First-principles data

We ran HSE06 (partly with r2SCAN force constants) + T-matrix and Boltzmann transport on Ag on Ga's site in ZnInGaO4 [R3m] (ordered model, neutral, 1e20 defects/cm³, averaged over directions) (remark: the same calculation in r2SCAN missed its lab check; the real, disordered material conducts heat much less well) and found that its lattice thermal conductivity κ_L at 300 K in the mass-only approximation for defect scattering is 24.0 W m-1 K-1 and its κ_L (300 K, defect IFC perturbation only) is 21.0 W m-1 K-1.